Computed values

Task: estimate the r²SCAN+D4 result for a neutral missing nitrogen atom (V_N) in PtTh2N2 [P-3m1].
Answer: total magnetic moment difference (cell with one vacancy minus perfect cell) 0.00 Bohr magnetons

Task: estimate the r²SCAN+rVV10, harmonic result for WMo2C2O2 [R-3m].
Answer: r2SCAN wavenumber of the lowest Γ-point optical phonon (negative when imaginary) 19 cm⁻¹, highest Γ-point phonon frequency without LO-TO splitting (r2SCAN) 749 cm⁻¹, lowest r2SCAN vibrational frequency among modes that double the unit cell (negative for an imaginary mode) 13 cm⁻¹, r2SCAN most negative phonon frequency (0 if no imaginary modes) 0 cm⁻¹, highest frequency in the r²SCAN phonon dispersion 749 cm⁻¹ and centre of gravity of the r²SCAN vibrational density of states 440 cm⁻¹